Within TASK, H_i near the a-HfO$_2$/a-InGaZn$_4$O$_7$ interface (depth of 6.4 Å in amorphous InGaZn$_4$O$_7$ from interface 2, 1 O neighbor(s) in charge state +1, 1 Ga neighbor(s) in charge state -1) (remark: one site in one model; the same calculation in HSE06 missed its lab check) is found to have an effective correlation energy U (charge 0) of -4.22 eV.

Within HISS, O_i near the a-HfO$_2$/a-In$_3$GaZn$_2$O$_8$ interface (1.8 Å into the amorphous In3GaZn2O8 from interface 1, bonded to 1 Hf + 1 O at charge +2, bonded to 1 Hf + 2 Zn at charge -2) (remark: one site in one model; its depth differs with its charge; the same calculation in HSE06 missed its lab check) is found to have an effective correlation energy U (charge +1) of 0.00 eV, an effective correlation energy U (charge 0) of 1.70 eV and an effective correlation energy U (charge -1) of -0.82 eV.

Within DD-PBE0, O interstitial in low-density amorphous InGaZnO$_4$ (4.75 g/cm³) (site with a peroxo group for q = 0, binding Ga (1.89 Å) and In (2.15 Å) through one O, Zn (2.05 Å) and In (2.22 Å) through the other) (remark: a learned potential made the glass; not checked against measurements, and a related check on crystals missed; a single hole may be bound too weakly; one site in one model; includes a lasting rearrangement of the glass; a lower form of another sort isn't counted) is found to have an effective correlation energy U of -1.19 eV.

a single N-for-O substitution in amorphous-phase Ga$_2$O$_3$ (O site, originally CN = 3 with r(O–Ga) = 1.85, 1.85, 1.96 Å) was studied in HISS (remark: a learned potential made the glass; not checked against measurements, and a related check on crystals missed; a single hole may be bound too weakly; one site in one model), where its effective correlation energy U equals 0.71 eV.

a single O$_2$ molecule in an interstitial position in amorphous 1:1 In-Zn oxide (at a site beside a void where it rests at charge 0 as a triplet O2 molecule, with O bonded to In at 2.60 Å, and O bonded to Zn at 2.29 Å, Zn at 2.40 Å) was studied in r2SCAN meta-GGA (remark: a learned potential made the glass; not checked against measurements, and a related check on crystals missed; one site in one model; includes a lasting rearrangement of the glass; in a larger cell the conduction band may take its electrons), where its effective correlation energy U equals 0.56 eV.

an N vacancy near the interface of SiO2 on Si3N4 (3.1 Å into the amorphous Si3N4 from interface 1, at a site bonded to 3 Si) was studied in HISS (remark: one site in one model; a nearby site is lower; a lower state of another sort isn't counted; not converged with the cell's size; the same calculation in HSE06 missed its lab check), where its effective correlation energy U (charge -2) equals -1.17 eV and its effective correlation energy U (charge -3) equals 1.29 eV.

an interstitial C atom close to the interface between SiO$_2$ and 4H-SiC(1$\bar{1}$00) (1.1 Å into the amorphous SiO2 from interface 1, bonded to 1 C + 1 O at charge +2, bonded to 1 O + 2 Si at charge -2) was studied in HISS (remark: one site in one model; includes a wider rearrangement of the stack; the defect moves or rebonds away from this site; the same calculation in HSE06 missed its lab check), where its effective correlation energy U (charge +1) equals 0.56 eV and its effective correlation energy U (charge -1) equals 1.27 eV.

a Ga dangling bond with two As and one O back-bond near the Al$_2$O$_3$/Ga-terminated GaAs(001) interface (distance into GaAs from interface 1: 0.7 Å (upper cation-terminated (001) face of GaAs, Al$_2$O$_3$ overlayer)) was studied in HSE06 hybrid DFT (remark: one site in one model; this method failed its lab check on Si and SiC), where its effective correlation energy U (charge 0) equals -0.03 eV.

nitrogen incorporated in place of oxygen in an amorphous oxide of In, Ga and Zn in the atomic ratio 10:1:1 (O site, originally CN = 3 with r(O–In) = 2.07, 2.10, 2.16 Å) was studied in DD-PBE0 (remark: a learned potential made the glass; not checked against measurements, and a related check on crystals missed; a single hole may be bound too weakly; one site in one model), where its effective correlation energy U equals 1.19 eV.

Within r2SCAN meta-GGA, an O-O dimer formed by self-trapped holes (peroxide, defect charge +2) in an amorphous oxide with cation ratio In:Ga:Zn = 2:1:1 (on atoms within a few Å of an O site at the VBM, initially bonded to Zn (1.92 Å), In (2.06 Å) and In (2.13 Å)) (remark: a learned potential made the glass; not checked against measurements, and a related check on crystals missed; a single hole may be bound too weakly; one site in one model) is found to have an effective correlation energy U of 0.06 eV.

Within HSE06 hybrid DFT, interstitial O near the interface of amorphous Al2O3 on amorphous InGaZn4O7 (1.4 Å into the amorphous Al2O3 from interface 2, bonded to 2 Al + 1 In at charge +1, bonded to 2 Al + 1 In at charge -2) (remark: one site in one model; the defect moves or rebonds away from this site; its depth differs with its charge; this method missed its lab check) is found to have an effective correlation energy U (charge 0) of 0.98 eV and an effective correlation energy U (charge -1) of -0.69 eV.

a Si dangling bond (three Si back bonds) near the interface of ZrO$_2$/SiO$_2$/Si(001) (0.6 Å deep in Si, interface 1, top SiO$_2$/Si(001) interface) was studied in HISS (remark: one site in one model; the same calculation in HSE06 failed its lab check), where its effective correlation energy U (charge 0) equals 1.09 eV.

a single N-for-O substitution in amorphous-phase In$_2$O$_3$ (4-fold O site, pre-defect In–O distances 2.12/2.12/2.18/2.25 Å) was studied in HSE06 hybrid DFT (remark: a learned potential made the glass; not checked against measurements, and a related check on crystals missed; a single hole may be bound too weakly; one site in one model), where its effective correlation energy U equals -0.78 eV.

Within HSE06 hybrid DFT, O vacancy in the vicinity of the a-SiO$_2$/a-Al$_2$O$_3$ interface (layer: amorphous Al$_2$O$_3$, distance from interface 1: 2.1 Å, bonded atoms: 3 Al) (remark: one site in one model; an unsure charge correction; a lower structure may be missing; this method missed its lab check) is found to have an effective correlation energy U (charge +1) of -1.02 eV.

Within TASK, a Si dangling bond (backed by three Si) near the interface of Al2O3/SiO2 on Si(001) (0.5 Å into the Si from interface 1, the upper (001) face of Si against SiO2) (remark: one site in one model; the same calculation in HSE06 failed its lab check) is found to have an effective correlation energy U (charge 0) of 0.92 eV.

Within HSE06 hybrid DFT, nitrogen incorporated in place of oxygen in an amorphous oxide of In, Ga and Zn in the atomic ratio 4:1:1 (O site, originally CN = 3 with r(O–In) = 2.07, 2.10, 2.23 Å) (remark: a learned potential made the glass; not checked against measurements, and a related check on crystals missed; a single hole may be bound too weakly; one site in one model) is found to have an effective correlation energy U of -0.54 eV.